DFT results

rutile SnO2 (space group P42/mnm), Os on Sn's site, charge +1, spin 3/2, about D2h symmetry, nucleus: Sn with 6 O at 2.05 to 2.12 Å, 3.72 Å from the atom with the most spin, mean of 4 alike by r2SCAN on HSE06 geometries => atomic spin population (Voronoi partitioning) 0.003 electrons
monoclinic HfO2 (space group P21/c), Sn on Hf's site next to Ta on Hf's site, charge 0, spin 1/2, about C1 symmetry, nucleus: Hf with 7 O at 2.05 to 2.24 Å, 3.96 Å from the atom with the most spin by HSE06 (remark: this charge is never the stable one) => atomic spin population (Voronoi partitioning) 0.006 electrons, atomic d spin population ρ_d (PAW sphere) 0.005 electrons